ωB97M-V without VV10//ωB97X-D3(BJ) run on gaseous Zr(GeH3)(NMe2)3, name: tris(dimethylamido)(germyl)zirconium finished: dipole moment = 4.43 D
r²SCAN run on amorphous indium zinc oxide with an atomic In:Zn ratio of 1:3, O atom (bonded to 1 In and 2 Zn; to 1 In and 3 Zn without the defect; 2.84 Å from the defect) at interstitial H (charge -1; as H on metal; nearest metals Zn at 1.6 Å, Zn at 1.7 Å, In at 3.0 Å, Zn at 3.0 Å and In at 3.1 Å) (remark: such values missed their lab check; a learned potential made the glass; the structure isn't a minimum in HSE06; usually not the lowest form at this charge; the sign means little, as η is near 1) finished: ¹⁷O quadrupole coupling constant (C_Q) = 0.97 MHz, electric field gradient asymmetry parameter = 0.95
CCSD(T)//ωB97X-D3(BJ) run on the gas-phase dissociative electron attachment e⁻ + BMe2(acac) → BMe(acac) + CH3⁻, acac: acetylacetonato (remark: not checked against measurements) finished: Eth (thermochemical, 0 K) = 2.21 eV
r2SCAN with half a core hole run on amorphous gallium zinc oxide with an atomic Ga:Zn ratio of 1:2, O atom (neighbours Ga at 1.88 Å (which has 5 O), Zn at 1.97 Å (4 O), Zn at 1.98 Å (3 O), Zn at 1.98 Å (3 O); 2.61 Å from the defect) at an O vacancy (charge 0; the missing O was bonded to 1 Ga and 2 Zn; nearest metals Ga at 1.5 Å, Zn at 1.5 Å, Zn at 2.1 Å, Ga at 3.2 Å and Zn at 3.4 Å), 1 eV broadening, energy scale calibrated to ZnO's measured peak (remark: such values missed their lab check; a learned potential made the glass) finished: O K-edge absorption onset at a cross section of 0.25 Mb = 531.62 eV, O K-edge XAS intensity-weighted average energy (IWAE, 528–548 eV) = 539.16 eV, X-ray energy at which the O K-edge absorption has its only peak = 537.5 eV